Computed values

formula; case; theory; remark; ¹¹⁵In hyperfine tensor average (A_xx + A_yy + A_zz)/3 [MHz]; smallest-magnitude eigenvalue of the In-115 hyperfine matrix [MHz]; second-strongest principal hyperfine coupling to the indium-115 nucleus [MHz]; principal ¹¹⁵In hyperfine coupling constant of greatest magnitude [MHz]
amorphous InGaZnO4 of low density (5.53 g/cm³); "In atom (neighbours O at 2.01, 2.06, 2.07 and 2.13 Å; nearest metal In at 3.18 Å; 3.41 Å from the defect) at an O vacancy (charge +1; the missing O was bonded to 1 In, 1 Ga and 1 Zn; nearest metals In at 2.3 Å, Zn at 2.3 Å, Ga at 2.6 Å, Zn at 3.2 Å and Zn at 3.4 Å)"; LAK on r²SCAN geometries; "not checked against measurements; a learned potential made the glass; it may ionize in a larger cell; the isotropic part lacks core polarization"; 103; 101; 103; 106